DFT results

HSE12 run on Ni2CuSe6 [C2/m, no. 12], -1% uniaxial strain along [010] finished: calculated band gap Eg = 0.00 eV
r²SCAN run on Nb2Ir5Mn [Amm2, no. 38] finished: calculated band gap Eg = 0.00 eV
GW (G0W0 from PBEsol) run on C4H9NO2Se [P-1, no. 2] finished: calculated band gap Eg = 6.61 eV
r²SCAN run on Ag2CdSnTe4 [I-42m, no. 121], +2% uniaxial strain along [001] (remark: doubtful: the gap is so narrow that the bands may be crossed or inverted) finished: calculated band gap Eg = 0.11 eV
PBEsol run on Cr4InTe8 [F-43m, no. 216], spins parallel finished: calculated band gap Eg = 0.00 eV
GLLB-SC run on Mg2SiGeO6 [P1], +1.5% uniaxial strain along [001] finished: calculated band gap Eg = 2.92 eV
HSE06 run on hexagonal GeSb4Te7 [P-3m1], +4.5% shear strain between [11-20] and [1-100] finished: calculated band gap Eg = 0.34 eV [measured: GeSb4Te7 (amorphous): optical gap = 0.5 eV (film, optical transmission)]
LAK run on VTaSiC3 [P3m1, no. 156] finished: calculated band gap Eg = 0.00 eV
vdW-DF2 run on Ga6AlAsSb6 [R3m, no. 160] finished: calculated band gap Eg = 0.00 eV
HSE06+D3(BJ) run on C4H4I2ZnN2 [C2/c, no. 15], on the lattice of C4H4I2HgN2 finished: calculated band gap Eg = 2.62 eV
LDA run on CIN [Pmmn, no. 59] finished: calculated band gap Eg = 3.90 eV
QSGW run on Na2SeS [P6_3mc, no. 186], +1.6% biaxial strain in the (10-10) plane finished: calculated band gap Eg = 3.35 eV